Simulation summary

r2SCAN ΔSCF on r2SCAN+rVV10 geometries gives a W atom (in F4W; bonded to 4 F, and to 2 Si of the surface) of reacted WF6 (split into F4W (on Si and Ti), F (on Si and Ti) and F (on Ti)) on pristine C54 TiSi2(001) (at a coverage of 0.64/nm²) (remark: not checked against measurements; the thin slab distorts; the surface is metastable, as it has a lower form; other products may be lower; less sure for a transition metal in a compound) a XPS chemical shift of W 4f7/2 vs. W bonded to 6 F in WF6(g) (adsorbate-free surface work function added) of -9.24 eV, a W 4f7/2 binding-energy shift excluding final-state relaxation, with the pre-adsorption surface work function added (reference: W bonded to 6 F in gas-phase WF6) of -4.69 eV and a W 4f7/2 binding-energy shift due to final-state effects, relative to tungsten bonded to 6 fluorine atoms in gaseous WF6, after adding the work function of the surface without adsorbates of -4.55 eV.